Calculated properties

A Ga atom (bonded to 5 O; 2.15 Å from the defect) at an O vacancy holding one H (charge -1; as H on metal; the missing O was bonded to 1 Ga and 3 Zn; nearest metals Zn at 1.7 Å, Zn at 1.9 Å, Ga at 2.2 Å, Zn at 2.6 Å and Ga at 3.2 Å) in a-Ga-Zn-O (cation ratio Ga:Zn = 1:1) was studied in r2SCAN (remark: such values missed their lab check; a learned potential made the glass; metals trap two of the electrons), where its quadrupole coupling C_Q of ⁷¹Ga equals -4.3 MHz and its field-gradient asymmetry η equals 0.27. Within r2SCAN-D4/SMD//B3LYP-D4, the aqueous oxidation of the In-P bond of In(OH)2(H2O)-PH2 (a cluster model of InP) by H2O2 (3 further explicit waters, etchant at 1 mol/L, an alternative to the lowest path found, multistep oxidation) (remark: this method missed its lab check; the metal has fewer neighbors than in many solids, so may react far more easily than its film; the metal may hold too few waters; ωB97M-V's barriers on metals are below measured ones) is found to have a Gibbs energy barrier at 25 °C (largest rise from the reactants or any minimum reached first) of 73.5 kJ/mol. An N atom (in C2H6N; bonded to 2 C, and to 2 Cu of the surface; one of 2 alike) of the adsorbed product of the step Ti(NMe2)3* → Ti(NMe2)2* + NMe2* (earlier: Ti(NMe2)4 dissociates at its bond to NMe2) on bare Cu(111) (coverage 1.14 per nm²) was studied in PBEsol ΔSCF on r2SCAN+rVV10 geometries (remark: not checked against measurements; the product may have lower forms), where its core-level N 1s binding-energy shift (relative to N bonded to 2 C and Ti in gaseous Ti(NMe2)4, after adding the adsorbate-free surface's work function) equals -0.11 eV. Within r2SCAN+rVV10 with spin–orbit coupling, Se on S's site in free-standing monolayer GeS (puckered) (remark: an unsure charge correction; such values missed their lab check) is found to have a transition level above valence band (+2/+1) of -0.83 eV, a transition level below conduction band (+2/+1) of 2.78 eV, a transition level relative to the vacuum level (+2/+1) of -6.16 eV, a transition level above valence band (0/-2) of 2.50 eV, a transition level below conduction band (0/-2) of -0.54 eV and a transition level relative to the vacuum level (0/-2) of -2.84 eV. a single H₂S molecule on a pristine freestanding hexagonal SiO₂ bilayer (at the transition state for passing through) was studied in r2SCAN+rVV10, where its widening of the opening (mean in-plane move of the nearest O atoms away from the guest) equals 0.17 Å and its widening of the opening (mean in-plane move of the nearest Si atoms away from the guest) equals 0.05 Å. The Al-N pair (Al on Ru's site and interstitial N) in Ru (space group P63/mmc) (96-site supercell, 1.99 Å apart, sharing 2 host neighbours, N beside 5 Ru) was studied in r2SCAN, where its shortest N-Ru distance equals 2.00 Å. The vacancy–zirconium complex (V_Al–Zr_Al) in wurtzite AlN (charge +1, spin 3/2, about Cs symmetry, nucleus: Zr with 5 N at 1.96 to 2.93 Å, part of the defect, 4.45 Å from the atom with the most spin) was studied in HSE06 (remark: the ground state is unsure), where its quadrupole coupling eQVzz/h of ⁹¹Zr equals -29.8 MHz, its field-gradient asymmetry η equals 0.47, its net spin on the atom (in its Voronoi cell) equals -0.007 electrons, its net s spin on the atom (in its PAW sphere) equals -0.001 electrons and its net d spin on the atom (in its PAW sphere) equals -0.005 electrons. Within r2SCAN, the vacancy–zinc complex (V_N–Zn_Ga) in wurtzite GaN (net spin 0 μB at charge +2 and 1 μB at charge +1) (remark: one charge is never the lowest (negative U); such values missed their lab check) is found to have a relaxation energy (charge +2, from the geometry of charge +1) of 0.78 eV, a Huang Rhys factor (charge +2, from the geometry of charge +1) of 35, an effective phonon energy (charge +2, along the +2/+1 configuration coordinate) of 19 meV, a relaxation energy (charge +1, from the geometry of charge +2) of 0.91 eV, a Huang Rhys factor (charge +1, from the geometry of charge +2) of 38 and an effective phonon energy (charge +1, along the +2/+1 configuration coordinate) of 21 meV. Within RPBE//r2SCAN+rVV10, the etch step ClF3(g) → ClF (near the surface, with no covalent bond to it) + 2 F (each on 1 Si) (ClF3 breaking its Cl-F bond) on clean 4H-SiC(112̄0) (1.07 nm² cell) (remark: not checked against measurements; its electronic state is in doubt) is found to have a reaction energy (from the separated reactants to the product) of -6.31 eV. Within r2SCAN on HSE06 geometries, the vacancy–fluorine complex (V_O–F_O) in tetragonal ZrSiO₄ (space group I4₁/amd) (charge 0, spin 1/2, about Cs symmetry, nucleus: O with 1 Si at 1.63 Å and 2 Zr at 2.14 to 2.29 Å, 5.11 Å from the atom with the most spin) (remark: this charge is never the stable one; in a test radical the isotropic part was over 25% off the all-electron value) is found to have an isotropic ¹⁷O hyperfine coupling a of -9.66 MHz and an axial ¹⁷O hyperfine coupling b (A∥ = a + 2b) of -1.07 MHz. Within r2SCAN molecular dynamics, the recoil ejection of SiCl from the surface of (2×1)-reconstructed silicon (100) surface with one chlorine atom bonded to each dimer atom (kick 50° from the outward normal at a random open azimuth to the group SiCl as a whole, which has 3 Si-Si bonds to the surface and whose Si lies 1.94 Å below the highest atom, 1.18 nm² cell at 0 K, one trajectory after a recoil of 8.587 eV, the departing fragment being the kicked atoms with any ligands that hung on them, less any that have broken away) (remark: may be off, as the trajectory didn't conserve energy well) is found to have a magnetic moment within the departing fragment's atomic spheres (at 589.18 fs) of 0.00 μB. Within r2SCAN, an O atom (bonded to 1 In and 3 Zn; 2.91 Å from the defect) at an O vacancy (charge +2; the missing O was bonded to 3 In and 1 Zn; nearest metals In at 2.2 Å, Zn at 2.4 Å, In at 2.4 Å, In at 2.5 Å and Zn at 2.8 Å) in non-crystalline In–Ga–Zn oxide with [In]:[Ga]:[Zn] = 2:1:3 (remark: not checked against measurements; a learned potential made the glass; without the cell's charged background, about 0.2 eV higher per unit of positive charge; with the core hole its sign may differ) is found to have an initial-state O 1s binding-energy shift (relative to its element's mean in the defect-free film) of -0.18 eV and an initial-state O 1s binding-energy shift (relative to the same atom without the defect) of 0.34 eV. A Ga atom (bonded to 4 O and 1 H; to 5 O without the defect; 1.89 Å from the defect) at an O vacancy with one H 3.2 Å away (charge -1; as H on metal; the missing O was bonded to 3 Ga; the metals nearest to the vacant site are Ga at 1.6 Å, In at 1.8 Å, Ga at 2.1 Å, Ga at 3.1 Å and Ga at 3.4 Å) in amorphous In-Ga oxide (In:Ga = 1:5) was studied in r2SCAN (remark: such values missed their lab check; a learned potential made the glass; metals trap two of the electrons, and in HSE06 such forms are almost never as stable as charge +1), where its quadrupole coupling C_Q of ⁷¹Ga equals -27.1 MHz and its field-gradient asymmetry η equals 0.77. Within G0W0@ωB97X-D3(BJ)//ωB97X-D3(BJ), gaseous As2H4 (name: diarsane) is found to have a binding energy of occupied level 1 (counted from the highest, with levels of like energy grouped) of 9.1 eV, a binding energy of occupied level 2 (counted from the highest, with levels of like energy grouped) of 11.3 eV, a binding energy of occupied level 3 (counted from the highest, with levels of like energy grouped) of 11.4 eV, a binding energy of occupied level 4 (counted from the highest, with levels of like energy grouped) of 12.4 eV, a binding energy of occupied level 5 (counted from the highest, with levels of like energy grouped) of 13.5 eV and a binding energy of occupied level 6 (counted from the highest, with levels of like energy grouped) of 18.9 eV. Within PBEsol, a periodic (101) heterostructure of rutile-structured TiO₂ and ZrO₂ (1 and 3 cation planes in turn, stress-free, space group Pc, the ideal rutile cell's axes) (remark: not checked against measurements) is found to have a lattice constant a of 4.791 Å, a lattice constant b of 4.802 Å, a lattice constant c of 3.172 Å, a volume per formula unit of 36.49 Å³ and a largest deviation of a cell angle from 90° of 0.3 degrees. CH₃N(CH₂)CH₂CH₂N(CH₃)CH₃* → CH₃N(CH₃)CH₂CH₂NCH₃* + CH₂* on Al-terminated NiAl(100) was studied in harmonic transition-state theory on rev-vdW-DF2 (remark: this method missed its lab check on barriers; the program warned about an electronic state), where its log10 of the forward rate constant in s⁻¹ (200 °C) equals 4.3, its log10 of the forward rate constant in s⁻¹ (300 °C) equals 6.0, its log10 of the forward rate constant in s⁻¹ (400 °C) equals 7.2 and its log10 of the backward rate constant in s⁻¹ (300 °C, per site at unit coverages) equals -4.8. An O atom (neighbours Ga at 1.82 Å (which has 4 O), Ga at 1.86 Å (3 O), Zn at 1.95 Å (3 O); 2.93 Å from the defect) at an O vacancy (charge 0; the missing O was bonded to 3 Ga; nearest metals Ga at 1.4 Å, Ga at 1.6 Å, Ga at 2.6 Å, Ga at 3.3 Å and Ga at 3.3 Å) in a-Ga-Zn-O (cation ratio Ga:Zn = 5:1) (1 eV broadening, energy scale calibrated to ZnO's measured peak) was studied in r2SCAN with half a core hole (remark: not checked against measurements; a learned potential made the glass; includes a lasting rearrangement of the glass), where its peak cross-section of the O K-edge absorption (1st of 3 peaks) equals 0.90 Mb, its peak cross-section of the O K-edge absorption (2nd of 3 peaks) equals 1.26 Mb and its peak cross-section of the O K-edge absorption (3rd of 3 peaks) equals 0.81 Mb. A Zn atom (bonded to 4 O at 1.96 to 2.06 Å) in amorphous In-Ga-Zn oxide (In:Ga:Zn = 5:1:6) (defect-free, quenched sample 6) was studied in HSE06 on r2SCAN geometries (remark: such values missed their lab check; a learned potential made the glass), where its quadrupole coupling C_Q of ⁶⁷Zn equals 21.1 MHz. (Ca, Ti) co-doped layered hexagonal Al₀.₆₇Sc₀.₃₃N with 2.08% Ca and 2.08% Ti on the cation sites, layers held flat (stress-free, one quasi-random Al30Sc16TiCaN48 cell) was studied in LDA (remark: not checked against measurements), where its lattice constant a equals 3.426 Å and its lattice constant c equals 4.240 Å. Within RPBE ΔSCF on r2SCAN+rVV10 geometries, an I atom (bonded to Hf; one of 2 alike) of intact adsorbed HfI4 on clean Si-Co-Si trilayer-terminated CoSi₂(111) (coverage 0.91 per nm²) (remark: its lab check passed, but had no case like this; at best metastable, as a reacted form is lower) is found to have a core-level I 3d5/2 binding energy (from the Fermi level, calibrated to one measured line) of 619.39 eV. Ir self-diffusion along the coincidence interface of Ir(111) with bcc Ta(110) (matched at 6:5 surface cells, rotated by 19.5°, Ta strained by 0.8% and -1.3%) was studied in PBEsol (remark: the same calculation in r2SCAN missed its lab check; an idealized interface; metastable, as the host can rebuild around the defect; the defect probably lies lower away from the interface; may depend on the cell's width), where its activation energy in the easiest direction minus the bulk's equals -1.51 eV. The reaction Y* + 3 HCl(g) + 2 PMe3(g) → Y vacancy holding 3 H + YCl3(PMe3)2(g) at a top Y atom (originally bonded to 5 O) on bare bixbyite Y2O3(111) (1.94 nm² cell) was studied in HSE06-D3(BJ)//r2SCAN+rVV10 (remark: not checked against measurements), where its overall reaction energy per atom removed equals -2.88 eV. Within rev-vdW-DF2, the reaction Ir(EtCp)(cod)* → Ir(cyclo[C(CHCH3)CHCHCHCH])(cod)* + H* on Ir(211) precovered with 7.7 NH per nm² (1.82 nm² cell, cod: 1,5-cyclooctadiene) is found to have a C-H distance in the transition state (breaking bond) of 2.00 Å, a magnitude of the transition state's imaginary frequency (rigid slab) of 429 cm-1, a net Bader charge on the adsorbate in the transition state of -0.06 e and a zero-point correction to the forward barrier of -0.21 eV. Ga on Al's site near the interface of Al2O3 on GaN(0001) (1.1 Å into the amorphous Al2O3 from interface 2, the N face, (000-1), of GaN against Al2O3, at a site bonded to 1 N + 4 O, Fermi level at the VBM of GaN, against α-Ga and fcc Al) was studied in HISS (remark: one site in one model; a hybrid's energy for a metal is a doubtful reference; not checked against measurements), where its formation energy (charge +1) equals 2.30 eV and its formation energy (charge 0) equals 2.78 eV.